the gas-phase reaction InH3 + HF → InH2F + H2 was studied in r2SCAN-D4//PBE0-D3(BJ) (remark: not checked against measurements), where its 298 K reaction enthalpy equals -76.6 kJ/mol. Within PBE0-D3(BJ)//ωB97X-D3(BJ), the gas-phase proton-transfer reaction Zn(CH<sub>3</sub>)<sub>2</sub> + HCl → Zn(CH<sub>3</sub>)Cl + CH<sub>4</sub> is found to have a ΔH<sub>r</sub>(T = 298 K) of -157.8 kJ/mol. the gas-phase reaction Al(N(CH3)2)Cl2 → Al(N(CH3)2)Cl + Cl was studied in PBE0-D3(BJ) (remark: not checked against measurements), where its ΔH<sub>r</sub>(T = 298 K) equals 482.5 kJ/mol and its Δ<sub>r</sub>S(298 K, 1 bar) equals 141 J/(mol K). the gas-phase ligand exchange Ir(MeCp)(chd) + Al(CH3)3 → Ir(CH3)(chd) + Al(MeCp)(CH3)2 (chd: 1,3-cyclohexadiene) was studied in ωB97M-V//ωB97X-D3(BJ) (remark: not checked against measurements), where its ΔH<sub>r</sub>(T = 298 K) equals 185.0 kJ/mol, its Δ<sub>r</sub>G(100 °C, 1 bar) equals 178.3 kJ/mol, its Δ<sub>r</sub>G(200 °C, 1 bar) equals 176.2 kJ/mol, its Δ<sub>r</sub>G(300 °C, 1 bar) equals 174.0 kJ/mol and its Δ<sub>r</sub>G(400 °C, 1 bar) equals 171.8 kJ/mol. the gas-phase reaction Ta(NMe2)5 + SiH4 → TaH(NMe2)4 + SiH3(NMe2) was studied in ωB97M(2)//PBE0-D3(BJ) (remark: not checked against measurements), where its 298 K reaction enthalpy equals 25.8 kJ/mol. the vapor-phase conversion of Al(CH<sub>3</sub>)<sub>2</sub>Cl and SiCl<sub>4</sub> into Al(CH<sub>3</sub>)Cl<sub>2</sub> and SiCl<sub>3</sub>CH<sub>3</sub> by exchange of ligands was studied in PW6B95-D3(BJ)//ωB97X-D3(BJ) (remark: not checked against measurements), where its ΔH<sub>r</sub>(T = 298 K) equals -86.2 kJ/mol. Within r2SCAN-D4//ωB97X-D3(BJ), the gas-phase protolysis Ru(EtCp)2 + HCOOH → Ru(EtCp)(HCOO) + EtCpH (EtCpH: 1-ethylcyclopentadiene) (remark: the same calculation in ωB97M-V missed its lab check on transition metals' reaction enthalpies) is found to have a ΔH<sub>r</sub>(T = 298 K) of 185.0 kJ/mol. the gas-phase reaction BiCl3 + HF → BiFCl2 + HCl was studied in PBE0-D3(BJ) (remark: not checked against measurements), where its 298 K reaction enthalpy equals 36.2 kJ/mol and its entropy change of the reaction at 298 K and 1 bar equals 12 J/(mol K). Within r2SCAN-D4//PBE0-D3(BJ), the gas-phase reaction cyclo[CH(SiI3)CHCHCHCH] → cyclo[C(SiI2)CHCHCHCH] + HI (remark: not checked against measurements) is found to have a ΔH<sub>r</sub>(T = 298 K) of 246.5 kJ/mol. the gas-phase reaction Al(tBu)Cl2 → AlHCl2 + Me2C=CH2 was studied in ωB97M-V//PBE0-D3(BJ) (remark: not checked against measurements), where its 298 K reaction enthalpy equals 97.5 kJ/mol, its Gibbs free energy change of the reaction at 298 K and 1 bar equals 53 kJ/mol, its Gibbs free energy change of the reaction at 500 K and 1 bar equals 20 kJ/mol and its Gibbs free energy change of the reaction at 700 K and 1 bar equals -12 kJ/mol. the gas-phase reaction AlMe2(nPr) → AlHMe2 + propene was studied in ωB97M-V//PBE0-D3(BJ) (remark: not checked against measurements), where its 298 K reaction enthalpy equals 111.3 kJ/mol, its Gibbs free energy change of the reaction at 298 K and 1 bar equals 65 kJ/mol, its Gibbs free energy change of the reaction at 500 K and 1 bar equals 31 kJ/mol and its Gibbs free energy change of the reaction at 700 K and 1 bar equals -2 kJ/mol. Within PBE0-D3(BJ), the gas-phase reaction Ti(NMe2)3(OiPr) → TiH(NMe2)3 + Me2CO (remark: not checked against measurements) is found to have a 298 K reaction enthalpy of 215.4 kJ/mol and an entropy change of the reaction at 298 K and 1 bar of 170 J/(mol K). the gas-phase reaction Ru(CH2CHCHCH2)(CO)3 → Ru(CO)3 + CH2CHCHCH2 was studied in CCSD(T)//PBE0-D3(BJ) (remark: not checked against measurements), where its ΔH<sub>r</sub>(T = 298 K) equals 281.2 kJ/mol. the gas-phase reaction In(tBu)Cl2 → InHCl2 + Me2C=CH2 was studied in ωB97M-V//PBE0-D3(BJ) (remark: not checked against measurements), where its 298 K reaction enthalpy equals 85.2 kJ/mol, its Gibbs free energy change of the reaction at 298 K and 1 bar equals 38 kJ/mol, its Gibbs free energy change of the reaction at 500 K and 1 bar equals 3 kJ/mol and its Gibbs free energy change of the reaction at 700 K and 1 bar equals -32 kJ/mol. the gas-phase reaction GaMe2(OtBu) → GaMe2(OH) + Me2C=CH2 was studied in CCSD(T)//PBE0-D3(BJ) (remark: not checked against measurements), where its 298 K reaction enthalpy equals 56.6 kJ/mol. the gas-phase reaction Hf(CH3CH2NCH3)4 + SiH3OH → Hf(CH3CH2NCH3)3(OSiH3) + CH3CH2NHCH3 (second reactant: a molecular model of a lone silanol, in its smallest model; surface modeled: silica) was studied in ωB97M-V//ωB97X-D3(BJ) (remark: not checked against measurements), where its ΔH<sub>r</sub>(T = 298 K) equals -103.1 kJ/mol, its Δ<sub>r</sub>G(100 °C, 1 bar) equals -106.5 kJ/mol, its Δ<sub>r</sub>G(200 °C, 1 bar) equals -107.1 kJ/mol, its Δ<sub>r</sub>G(300 °C, 1 bar) equals -107.4 kJ/mol and its Δ<sub>r</sub>G(400 °C, 1 bar) equals -107.6 kJ/mol. Within PBE0-D3(BJ), the gas-phase reaction SiBr(CH3)3 → C2H6 + SiBrCH3 (remark: not checked against measurements) is found to have a ΔH<sub>r</sub>(T = 298 K) of 250.9 kJ/mol and a Δ<sub>r</sub>S(298 K, 1 bar) of 162 J/(mol K). Within ωB97M-V//PBE0-D3(BJ), the gas-phase reaction Se(OtBu)2 + H2O → Se(OH)(OtBu) + tBuOH (remark: not checked against measurements) is found to have a 298 K reaction enthalpy of 14.2 kJ/mol, a Gibbs free energy change of the reaction at 298 K and 1 bar of 2 kJ/mol, a Gibbs free energy change of the reaction at 500 K and 1 bar of -8 kJ/mol and a Gibbs free energy change of the reaction at 700 K and 1 bar of -18 kJ/mol. Within PBE0-D3(BJ), the gas-phase reaction Mo(PhEt)2 → Mo(cyclo[C(CH2)CHCHCHCHCH])(PhEt) + CH3 (PhEt: ethylbenzene) (remark: not checked against measurements) is found to have a ΔH<sub>r</sub>(T = 298 K) of 306.9 kJ/mol and a Δ<sub>r</sub>S(298 K, 1 bar) of 179 J/(mol K). Within PBE0-D3(BJ), the gas-phase reaction Sn(OiPr)2 → Sn(OH)(OiPr) + propene (remark: not checked against measurements) is found to have a 298 K reaction enthalpy of 67.2 kJ/mol and an entropy change of the reaction at 298 K and 1 bar of 176 J/(mol K). the gas-phase protolysis MoH2Cp2 + HCl → MoH2CpCl + CpH was studied in PBE0-D3(BJ)//ωB97X-D3(BJ) (remark: the same calculation in ωB97M-V missed its lab check on transition metals' reaction enthalpies), where its ΔH<sub>r</sub>(T = 298 K) equals 128.6 kJ/mol. Within ωB97M(2)//PBE0-D3(BJ), the gas-phase reaction AlCl3 + HF → AlFCl2 + HCl is found to have a 298 K reaction enthalpy of -23.6 kJ/mol. Within PBE0-D3(BJ), the gas-phase reaction Al(MeCp) → Al + MeCp (remark: not checked against measurements) is found to have a ΔH<sub>r</sub>(T = 298 K) of 379.7 kJ/mol and a Δ<sub>r</sub>S(298 K, 1 bar) of 148 J/(mol K). the gas-phase addition VOCl3 + H2O → V(OH)2Cl3 was studied in CCSD(T)//ωB97X-D3(BJ) (remark: not checked against measurements), where its ΔH<sub>r</sub>(T = 298 K) equals 88.0 kJ/mol.